First-principles data

Formula; Space group; Case; Functional; Smallest separation between any niobium atom and another atom [Å]
Nb2O5; P2_1/m, #11; -; PBE+D3(BJ); 1.717
NbAs2; C2/m, #12; started as C2; DFT (PBEsol); 2.648